First-principles data

H2S on NH2/H-terminated AlN(10-10), one NH2 per top Al and one H per top N, coverage 1.08 per nm², intact | r2SCAN+rVV10 (remark: not checked against measurements; at best metastable, as a reacted form is lower in r2SCAN+rVV10) | adsorption energy (negative if bound): -0.36 eV
SiH3Cl adsorption on Si(100)-2×1 with a single Cl on each atom of every dimer, coverage 0.85 per nm², intact | rev-vdW-DF2//r2SCAN+rVV10 (remark: not checked against measurements) | adsorption energy (negative if bound): -0.19 eV